Simulation summary

Within rev-vdW-DF2//r2SCAN+rVV10, the etch step (*O)Si(OH)3 + H2O(g) → *OH + Si(OH)4(g) (H2O breaking the last Si-O back bond; once the site has reacted with 2 H2O) on amorphous SiO2 with 4.1 OH per nm² (at the Si that starts bonded to O at 1.62, O at 1.63, O at 1.63 and O at 1.63 Å, whose 1.63 Å bond breaks, 1.45 nm² cell) (remark: not checked against measurements; one patch of a glass that a learned potential made; one site of one small amorphous model; the surface is metastable, as it has a lower form) is found to have a pre-reaction adsorption energy (negative = favorable) of -0.65 eV, an E(separated products) − E(separated reactants) of 0.70 eV, a relative energy of the adsorbed product state (separated reactants = 0) of -0.02 eV and a desorption energy E_des of the volatile product of 0.73 eV.

Within HSE06-D3(BJ)//r2SCAN+rVV10, the etch step (*Si)SiCl3 + Cl(g) → *Si• + SiCl4(g) (Cl• breaking the last Si-Si back bond) on Si(111), with one H on each top Si atom (1.15 nm² cell) (remark: not checked against measurements; its electronic state is in doubt; without the halogen atom's spin-orbit coupling) is found to have a pre-reaction adsorption energy, negative for a bound state of -0.18 eV.